Calculated properties

A sheet of GeAsSe (+2% uniaxial strain in its plane, at right angles to a shortest lattice vector, other dimensions held) was studied in DFT-PBE, where its mean nearest-neighbour distance equals 2.428 Å, its out-of-plane distance between the outermost atoms equals 3.423 Å, its distance from germanium to the closest atom in its first coordination shell equals 2.394 Å and its largest Ge–ligand distance in the first coordination shell equals 2.518 Å.

Within DFT-PBE, the zirconium titanium oxide ZrTiO4 (#31) (+3% axial strain along [100] at fixed cross-section) is found to have a mean nearest-neighbour distance of 1.913 Å, a distance from zirconium to the closest atom in its first coordination shell of 1.992 Å and a largest Zr–ligand distance in the first coordination shell of 2.100 Å.

Within DFT-PBEsol, cubic perovskite RbCdF3 (applied [001]–[110] shear of +2.25%) is found to have a mean nearest-neighbour distance of 2.389 Å, a distance from rubidium to the closest atom in its first coordination shell of 3.102 Å and a largest Rb–ligand distance in the first coordination shell of 3.152 Å.

Within DFT-PBEsol, a free-standing 2D crystal of tantalum tin telluride TaSnTe4 is found to have a mean nearest-neighbour distance of 2.805 Å, an out-of-plane distance between the outermost atoms of 3.478 Å, a unit cell dimension a of 3.715 Å, a lattice constant b of 7.328 Å and a mean bond length between the Te site and its 3 nearest neighbours of 2.879 Å.

tetragonal PtS (+3% (100) biaxial strain, out-of-plane dimension fixed) was studied in DFT-PBEsol, where its mean nearest-neighbour distance equals 2.352 Å, its distance from platinum to the closest atom in its first coordination shell equals 2.348 Å and its largest Pt–ligand distance in the first coordination shell equals 2.364 Å.

A free-standing 2D crystal of GeSnS4 (fixed GeSnSe4 cell) was studied in DFT-PBEsol, where its mean nearest-neighbour distance equals 2.490 Å, its out-of-plane distance between the outermost atoms equals 2.777 Å and its mean bond length between the S site and its 3 nearest neighbours equals 2.538 Å.

Within DFT-PBE, a sheet of WMoO6 (-1.5% biaxial strain in its plane) is found to have a mean nearest-neighbour distance of 1.796 Å, an out-of-plane distance between the outermost atoms of 6.631 Å, a distance from molybdenum to the closest atom in its first coordination shell of 1.674 Å and a largest Mo–ligand distance in the first coordination shell of 1.674 Å.

A sheet of LiBiCl4 (+1.5% biaxial strain in its plane) was studied in DFT-PBE, where its mean nearest-neighbour distance equals 2.705 Å, its out-of-plane distance between the outermost atoms equals 3.093 Å and its distance from chlorine to the closest atom in its first coordination shell equals 2.655 Å.

Within DFT-PBE, the lithium tantalum niobium oxide Li2TaNbO6 (#148) (+2% (0001) biaxial strain, out-of-plane dimension fixed) is found to have a mean nearest-neighbour distance of 2.024 Å, a distance from tantalum to the closest atom in its first coordination shell of 2.010 Å and a largest Ta–ligand distance in the first coordination shell of 2.010 Å.

Within DFT-PBE, stishovite (SiO2) (+2.4% axial strain along [110] at fixed cross-section) is found to have a mean nearest-neighbour distance of 1.778 Å, a distance from oxygen to the closest atom in its first coordination shell of 1.771 Å and a largest O–ligand distance in the first coordination shell of 1.893 Å.

Within DFT-PBE, Cu2GePAs (#99) (fixed Cu2PbPAs cell) is found to have a mean nearest-neighbour distance of 2.548 Å and a mean bond length between the Ge site and its 5 nearest neighbours of 2.825 Å.

β-Si3N4 (P63/m) (-2.4% biaxial strain in the (10-10) plane, other dimensions held) was studied in DFT-PBEsol, where its mean nearest-neighbour distance equals 1.709 Å, its distance from silicon to the closest atom in its first coordination shell equals 1.707 Å and its largest Si–ligand distance in the first coordination shell equals 1.723 Å.

the cobalt nickel silicide Co3Ni2Si10 (#12) (applied [100]–[010] shear of +2.25%) was studied in DFT (LDA), where its mean nearest-neighbour distance equals 2.273 Å, its distance from nickel to the closest atom in its first coordination shell equals 2.286 Å and its largest Ni–ligand distance in the first coordination shell equals 2.321 Å.

Within r2SCAN+rVV10, ScBN2 (#189) (fixed GaBN2 cell) is found to have a mean nearest-neighbour distance of 1.535 Å and a mean bond length between the Sc site and its 3 nearest neighbours of 1.903 Å.

the indium gallium antimonide In5GaSb6 (#12) (applied [010]–[001] shear of +3.6%) was studied in DFT-r2SCAN, where its mean nearest-neighbour distance equals 2.962 Å, its distance from indium to the closest atom in its first coordination shell equals 2.993 Å and its largest In–ligand distance in the first coordination shell equals 3.097 Å.

Within DFT-r2SCAN, Pb5Ge7 (C2) (on the lattice of Sn5Ge7) is found to have a mean nearest-neighbour distance of 2.721 Å and a mean bond length between the Pb site and its 4 nearest neighbours of 3.116 Å.

Sn4SeS3 (Pm-3m) (on the lattice of Pb4SeS3) was studied in DFT-PBEsol, where its mean nearest-neighbour distance equals 2.981 Å and its mean bond length between the Sn site and its 6 nearest neighbours equals 2.981 Å.

MoGa7 intermetallic (#225) was studied in DFT-PBEsol, where its mean nearest-neighbour distance equals 2.830 Å, its unit cell dimension a equals 8.005 Å and its mean bond length between the Ga site and its 12 nearest neighbours equals 2.830 Å.

Within PBE+D3(BJ), 1T-HfS2 (P-3m1) (+2.4% biaxial strain in the (0001) plane, other dimensions held) is found to have a mean nearest-neighbour distance of 2.556 Å, a distance from hafnium to the closest atom in its first coordination shell of 2.556 Å and a largest Hf–ligand distance in the first coordination shell of 2.556 Å.

MgGeP2 (#122) (fixed MgSiP2 cell) was studied in DFT-PBE, where its mean nearest-neighbour distance equals 2.358 Å and its mean bond length between the Ge site and its 4 nearest neighbours equals 2.311 Å.

FeTeSe (#31) (+1.5% axial strain along [010] at fixed cross-section) was studied in DFT-PBEsol, where its mean nearest-neighbour distance equals 2.420 Å, its distance from iron to the closest atom in its first coordination shell equals 2.388 Å and its largest Fe–ligand distance in the first coordination shell equals 2.491 Å.

Within DFT-PBEsol, Cu2AgAl intermetallic (#225) (fixed Cu2NiAl cell) is found to have a mean nearest-neighbour distance of 2.476 Å and a mean bond length between the Ag site and its 8 nearest neighbours of 2.476 Å.

Within DFT (LDA), the cadmium copper oxide CdCuO2 (#123) (fixed CaCuO2 cell) is found to have a mean nearest-neighbour distance of 2.031 Å and a mean bond length between the Cd site and its 8 nearest neighbours of 2.446 Å.

Within DFT (LDA), Mo4IrPt3 (Pmm2) (-2.25% biaxial strain in the (001) plane, other dimensions held) is found to have a mean nearest-neighbour distance of 2.647 Å, a distance from molybdenum to the closest atom in its first coordination shell of 2.647 Å and a largest Mo–ligand distance in the first coordination shell of 2.791 Å.

Within PBE+D3(BJ), Sn3S4Se2 (Cm) (-2.25% biaxial strain in the (001) plane, other dimensions held) is found to have a mean nearest-neighbour distance of 2.591 Å, a distance from selenium to the closest atom in its first coordination shell of 2.663 Å and a largest Se–ligand distance in the first coordination shell of 2.685 Å.

Within DFT-PBEsol, the lanthanum scandium niobium oxide LaScNb2O8 (#82) (+3% axial strain along [001] at fixed cross-section) is found to have a mean nearest-neighbour distance of 1.951 Å, a distance from niobium to the closest atom in its first coordination shell of 1.873 Å and a largest Nb–ligand distance in the first coordination shell of 1.877 Å.

vacancy-ordered double perovskite Cs2TeCl6 (-2.4% axial strain along [110] at fixed cross-section) was studied in DFT-PBE, where its mean nearest-neighbour distance equals 2.820 Å, its distance from tellurium to the closest atom in its first coordination shell equals 2.563 Å and its largest Te–ligand distance in the first coordination shell equals 2.566 Å.

Within PBE+D3(BJ), V2Sn3S8Se2 (#156) (+3% (0001) biaxial strain, out-of-plane dimension fixed) is found to have a mean nearest-neighbour distance of 2.545 Å, a distance from tin to the closest atom in its first coordination shell of 2.583 Å and a largest Sn–ligand distance in the first coordination shell of 2.685 Å.

Within DFT-PBE, CuGaSSe (#9) (+2.4% (100) biaxial strain, out-of-plane dimension fixed) is found to have a mean nearest-neighbour distance of 2.386 Å, a distance from selenium to the closest atom in its first coordination shell of 2.479 Å and a largest Se–ligand distance in the first coordination shell of 2.518 Å.

TaNb3As2Bi2 (Pmm2) (+4.5% uniaxial strain along [001], other dimensions held) was studied in DFT-PBEsol, where its mean nearest-neighbour distance equals 2.722 Å, its distance from niobium to the closest atom in its first coordination shell equals 2.663 Å and its largest Nb–ligand distance in the first coordination shell equals 2.915 Å.

A free-standing 2D crystal of vanadium selenide VSe2 was studied in DFT-PBEsol, where its mean nearest-neighbour distance equals 2.463 Å, its out-of-plane distance between the outermost atoms equals 3.166 Å, its unit cell dimension a equals 3.268 Å and its mean bond length between the V site and its 6 nearest neighbours equals 2.463 Å.

CuAu-ordered Ga2AsSb (P-4m2) was studied in DFT-PBEsol, where its mean nearest-neighbour distance equals 2.531 Å, its unit cell dimension a equals 4.181 Å, its lattice parameter c equals 5.895 Å and its mean bond length between the Ga site and its 4 nearest neighbours equals 2.559 Å.